| formula | space group | system | theory | remark | result |
|---|---|---|---|---|---|
| NaAgTlPO4 | I-4 | - | WC | - | average electron effective mass 0.61 m0 |
| Hf3Pd2Al3 intermetallic | P-62m | -3% uniaxial strain along [1-100] | PBEsol+DMFT | - | largest screened d-shell local moment in the paramagnetic phase 0.019 μ_B; largest instantaneous d-electron local moment 0.845 μ_B; mass enhancement m*/m 1.005 |
| indium copper antimonide InCuSb | F-43m | - | r2SCAN meta-GGA | - | volume 22 Å³ per atom |
| MoInO4 | P-3m1 | - | PET-OMat-S (machine-learned potential) | without LO-TO splitting | highest Γ-point phonon frequency 894 1/cm |
| C8H8BrNSe2 | P21 | - | r2SCAN+D3(BJ) | - | volume 13 Å³ per atom |
| ordered W0.5Mo0.5O3 | - | 2D sheet, +2% biaxial strain in its plane | r2SCAN meta-GGA | doubtful | electron affinity (EA) 7.4 eV |
| Rb3SiTe3 | C2/m | - | HSE06 hybrid DFT | - | formation energy per atom -0.9 eV per atom |
| Ga7AlTeSe7 | P3m1 | - | MACE-MPA-0+D3(BJ) (machine-learned potential) | - | formation energy per atom -0.6 eV per atom |